Calculated properties

At the rev-vdW-DF2 level, the reaction Mo(CH2CHCH2)Cp(CO)2* → Mo(CH2CHCH2)Cp(CO)* + CO* on Mo(110) precovered with 1.1 (Cp) per nm² (surface cell area 1.75 nm²) shows a TS Mo···C distance (bond cleavage) of 2.81 angstrom, a magnitude of the imaginary vibrational wavenumber at the saddle point, slab kept rigid of 154 1/cm, a q_ads(TS), net Bader charge of -2.87 e and a change in forward activation energy on including zero-point energy of 0.00 eV.